Computed values

An O atom (neighbours In at 2.19 Å (which has 4 O), In at 2.20 Å (5 O), In at 2.22 Å (5 O), In at 2.30 Å (6 O); 2.65 Å from the defect) at an O vacancy holding one H (charge +1; as H on metal; the missing O was bonded to 2 In and 1 Zn; nearest metals Zn at 1.8 Å, In at 2.1 Å, In at 2.1 Å, Ga at 3.3 Å and Zn at 3.5 Å) in melt-quenched amorphous InGaZnO4 (quench rate 3 K/ps) was studied in LAK ΔSCF on r2SCAN geometries (remark: not checked against measurements; a learned potential made the glass; without the cell's charged background, about 0.2 eV higher per unit of positive charge), where its O 1s core-level shift (CLS) from the mean O binding energy in the pristine film equals 0.10 eV. Within scalar-relativistic r2SCAN, an isolated system of one neutral molybdenum atom and one neutral iridium atom (lowest electronic state found, classical scattering, repulsive part of the potential, Mo projectile on a stationary Ir target, lab-frame energy) (remark: not checked against measurements) is found to have a nuclear stopping cross-section εn at an incident energy of 150 eV of 321 eV Å², a nuclear stopping cross-section εn at an incident energy of 450 eV of 658 eV Å², a nuclear stopping cross-section εn at an incident energy of 1499 eV of 1310 eV Å² and a nuclear stopping cross-section εn at an incident energy of 4498 eV of 2210 eV Å². BF3/fluorinated α-Al2O3(0001) (15.3 bridging F nm⁻²) (intact molecule, surface coverage 0.73 nm^-2) was studied in r2SCAN+rVV10, where its deformation energy of the surface equals 0.00 eV, its molecular deformation energy on adsorption equals 0.00 eV, its interaction energy of the deformed adsorbate and surface equals -0.26 eV, its non-local van der Waals contribution to the adsorption energy equals -0.15 eV, its zero-point vibrational energy difference upon adsorption equals 0.02 eV and its ω_max of the adsorbate (harmonic) equals 1453 cm-1. The silicon–vacancy complex (Si_B–V_N) in cubic BN (charge +2, atom: N with 3 B at 1.56 to 1.59 Å and 1 Si at 1.74 Å, 1.7 Å from the defect) was studied in r2SCAN ΔSCF (remark: such values missed their lab check), where its N 1s BE shift vs. pristine crystal equals 1.25 eV, its initial-state term of ΔEB(N 1s) (defective minus perfect crystal) equals 1.36 eV and its final-state term of the N 1s CLS (referenced to the defect-free bulk) equals -0.11 eV.